Computed values

RPBE predicts that N diffusion along the coincident-site Rh(111)/SiO2(0001) heterointerface (O-terminated α-quartz SiO2) (matched at 13:4 surface cells, rotated by 13.9°, SiO2 strained by -1.5% and -1.5%) (remark: the same calculation in r2SCAN missed its lab check; an idealized interface; some host atoms leave their sites in the lowest form) has an Em of interstitial N along [-101] of 0.93 eV and an Em of interstitial N along [1-21] of 0.93 eV.

RPBE gives N diffusion along the [1-210] symmetric tilt boundary with a (10-13) boundary plane in hcp Ru (remark: the same calculation in r2SCAN missed its lab check) an Em of interstitial N along [1-210] of 1.24 eV and an Em of interstitial N along [30-3-2] of 2.04 eV.

PBEsol predicts that diffusion of N along the coincidence interface between Ir(111) and Ti-terminated TiN(111) (matched at 16:13 surface cells, rotated by 13.9°, TiN strained by 0.8% and 0.8%) (remark: the same calculation in r2SCAN missed its lab check; an idealized interface) has an Em of interstitial N along [-101] of 2.19 eV and an Em of interstitial N along [1-21] of 2.19 eV.

r2SCAN gives nitrogen diffusion along the CSL heterointerface of Cu(111) and β-phase Si3N4(0001) (matched at 9:1 surface cells, rotated by 0°, Si3N4 strained by -0.3% and -0.3%) (remark: this method missed its lab check; an idealized interface) an Em of interstitial N along [-101] of 2.37 eV and an Em of interstitial N along [1-21] of 2.37 eV.

r2SCAN predicts that N diffusion along the Σ5 (001) twist GB in fcc Ir (remark: this method missed its lab check) has an Em of interstitial N along [310] of 1.78 eV and an Em of interstitial N along [-130] of 1.78 eV.